First-principles data

Al$_2$AsSb (Cm) by r2SCAN+D3(BJ) → N(E) within ~0.4 eV of E$_F$ 0.272 states/eV per atom